Simulation summary

Calculations on Ni3PtCo4 in C2/m with EAM (force field) yield a lowest optical phonon at the zone centre (negative if imaginary) of 69.64 cm⁻¹.

With r2SCAN meta-GGA, we obtain for H-type lanthanum pyrosilicate in P-1 a lowest optical phonon at the zone centre (negative if imaginary) of 50.22 cm⁻¹, a mean electronic relative permittivity of 3.455 and a long-wavelength refractive index (mean over directions) of 1.859. Experimentally, La2Si2O7 (phase not stated) has a refractive index of 1.762 (at 589 nm, greatest principal value).